Computed values

Mo2C [Pbcn], Pt migration by the interstitial mechanism, axes a < c < b / DFT (r2SCAN) / Bader charge of Pt (at the transition state) -0.68 e / magnetic moment of Pt (at the transition state) 0 μB / relaxation volume (at the transition state) 17.5 Å³ / shortest Pt-C distance (at the transition state) 2.27 Å / shortest Pt-Mo distance (at the transition state) 2.38 Å
interstitial Pt in amorphous Ta<sub>40</sub>W<sub>35</sub>Si<sub>25</sub>, inserted into the largest voids, then relaxed, average over sites / DFT (r2SCAN) (remark: a learned potential made the glass) / Bader charge of Pt (at rest) -1.77 e / Bader volume of Pt (at rest) 20.6 Å³ / magnetic moment of Pt (at rest) 0 μB / distance from Pt to its nearest atom (at rest) 2.38 Å
bare Pt(111), surface Pt atom (bonded to 8 Pt, and to Al of the adsorbate; level with the adsorbate-free surface's top heavy atom; one of 3 alike) beside the adsorbed product of the step AlMe2* → AlMe* + Me* (earlier: AlMe3 monomer dissociates at its bond to Me), coverage 0.94 per nm² / r²SCAN on r²SCAN+rVV10 geometries (remark: one Me had left the Al atom beforehand, which the equation doesn't show; the program warned about the relaxation's electronic state; the product may have lower forms) / Bader charge of Pt (ground state) -0.24 e / Bader charge of Pt (with the core hole, counting its charge) -0.15 e
cubic ZrC [#225], vacancy-assisted Pt migration, Zr-site substitutional–vacancy pair, vacancy also on the Zr site / DFT (r2SCAN) / Bader charge of Pt (in the lowest state) -0.36 e / magnetic moment of Pt (in the lowest state) 0 μB / relaxation volume (in the lowest state) -7.5 Å³ / shortest Pt-C distance (in the lowest state) 2.23 Å